Q: What does r2SCAN+rVV10 give for a surface Zr atom (bonded to 6 O, and to O of the adsorbate; 1.7 Å below the adsorbate-free surface's top heavy atom) beside reacted CF3COOH (split into C2F3O2 (on Zr) and H (on O)) on hydroxylated monoclinic ZrO2(-111), with 4.5 bridging OH per nm² (coverage 0.75 per nm²) (remark: other products may be lower)?
A: The smallest bonded Zr–O distance is 2.09 Å, the length of the longest zirconium–oxygen bond is 2.24 Å and the Zr(surface)-O(adsorbate) bond distance is 2.24 Å.